When PtI2 (platinum(II) iodide) (space group P-1) is calculated with PBEsol, the calculated maximum gap around the Fermi energy is 1.050 eV and the calculated energy separation between the highest filled and lowest empty states is 1.050 eV.
We ran LDA on a neutral interstitial F atom in InAlO3 (space group P6_3/mmc) (30 atoms/cell) and found that its calculated maximum gap around the Fermi energy is 2.287 eV and its calculated energy separation between the highest filled and lowest empty states is 0.000 eV.
When Si0.5Ge0.5 (alloy, amorphous) is measured, the optical gap is 1.45 eV (film, hydrogenated a-Si,Ge:H, about 50 at.% Ge, glow discharge, Tauc plot). When ordered Si0.5Ge0.5 (space group Pmma) is calculated with revPBE, the calculated maximum gap around the Fermi energy is 0.322 eV and the calculated energy separation between the highest filled and lowest empty states is 0.322 eV.
We ran HSE06 on an isolated sheet of Hf2N2IBr and found that its calculated maximum gap around the Fermi energy is 1.858 eV and its calculated energy separation between the highest filled and lowest empty states is 1.858 eV.
When ordered Sn0.2Si0.8C (space group P3m1) is calculated with SCAN, the calculated maximum gap around the Fermi energy is 0.870 eV and the calculated energy separation between the highest filled and lowest empty states is 0.870 eV.
In experiments on undoped GeO2 (hexagonal, quartz type, P3121), the band gap is 6.6 eV. We ran PBE+D3(BJ) on a N atom occupying an O lattice site in α-quartz germanium dioxide (16.7% N-doped) and found that its calculated maximum gap around the Fermi energy is 1.340 eV and its calculated energy separation between the highest filled and lowest empty states is 0.998 eV.
When Li8BC7 (space group Fmm2) (close dopant pair) is calculated with PBE (remark: doubtful), the calculated maximum gap around the Fermi energy is 0.835 eV.
Experimentally, Bi2Te2Se (R-3m) has a band gap of 0.3 eV. When Bi2Te2Se (space group R3m) is calculated with HSE06@PBE, the calculated maximum gap around the Fermi energy is 0.802 eV and the calculated energy separation between the highest filled and lowest empty states is 0.802 eV.
When a Ga atom occupying a Mg lattice site in chalcopyrite MgSnAs2 (on 1 of 8 sublattice sites) is calculated with TPSS, the calculated maximum gap around the Fermi energy is 0.255 eV and the calculated energy separation between the highest filled and lowest empty states is 0.000 eV.
When a neutral Cd vacancy in cubic rubidium cadmium fluoride (40 atoms/cell) is calculated with PBEsol (remark: doubtful: the moment doesn't fit the electron count, so bands are partly filled on this k-mesh), the calculated maximum gap around the Fermi energy is 3.408 eV and the calculated energy separation between the highest filled and lowest empty states is 0.000 eV.
We ran PBE on a neutral Ge vacancy in GeBiSbS4 (space group R3m) (28 atoms/cell) and found that its calculated maximum gap around the Fermi energy is 0.271 eV and its calculated energy separation between the highest filled and lowest empty states is 0.271 eV.
We ran HSE06@PBE on a Ga atom occupying an In lattice site in cesium silver indium chloride double perovskite (on 1 of 4 sublattice sites) and found that its calculated maximum gap around the Fermi energy is 2.140 eV and its calculated energy separation between the highest filled and lowest empty states is 2.140 eV.